First-principles data

Formula  System  Method  Remark  Carbon-hydrogen distance in the activated complex (bond being broken) [Å]  Magnitude of the TS imaginary frequency with the slab atoms held fixed [cm-1]  Bader charge on the adsorbate in the transition state (net) [e]  ZPE difference between transition state and initial state [eV]
Ru(acac)2(CO)2(ads) → Ru(CH3C(O)CHC(CH2)O)(acac)(CO)2(ads) + H(ads) on Si-precovered Ru(0001) (12.6 Si/nm²)  1.59 nm² cell, acac: acetylacetonate  rev-vdW-DF2  the layer has a lower arrangement that the search missed; the search may have missed a lower arrangement of the layer; DFT didn't follow the whole path  1.65  805  -3.22  -0.16
reaction Rh(C2H4)2(Cp)* → Rh(cyclo[CCHCHCHCH])(C2H4)2* + H* on Rh(211) precovered with 11.2 H per nm²  1.78 nm² cell  rev-vdW-DF2  -  1.64  737  -0.17  -0.14